| compound | system | functional | remark | d_min(Ni_ads-Cu_surf) [Å] | d_min(N_ads-Cu_surf) [Å] | d_min(O_ads-Cu_surf) [Å] | largest Ni-N bond length change, adsorbed minus free molecule [Å] | largest Ni-O bond length change, adsorbed minus free molecule [Å] | largest C-O bond length change, adsorbed minus free molecule [Å] |
|---|---|---|---|---|---|---|---|---|---|
| bis(1-dimethylamino-2-methyl-2-propoxo)nickel adsorbed on bare Cu(111) | undissociated, 0.67 molecules/nm² | r2SCAN+rVV10 | partly dissociated, with a bond stretched by over 18% | 2.40 | 2.25 | 1.97 | 1.785 | 0.035 | 0.034 |